First-principles data

Measurements on Cr (Im-3m) find a work function of 4.5 eV (approximate).
Task: estimate the DFT-PBEsol result for a bcc chromium(001) slab (9.9 Å film) (remark: doubtful).
Answer: work function 4.18 eV

Q: What does DFT (LDA) give for a dihafnium silicide(101) slab (space group I4/mcm) (10.0 Å film)?
A: The work function is 3.74 eV.

Task: estimate the DFT-PBEsol result for a TaNbCP(112̄0) slab (space group P6̄m2) (8.1 Å film).
Answer: work function 4.65 eV

Task: estimate the DFT-PBEsol result for a (110) film of TaNbC2 (about 11 Å thick ({100} on the underlying cubic axes), with Ti for the outermost Nb).
Answer: work function 3.86 eV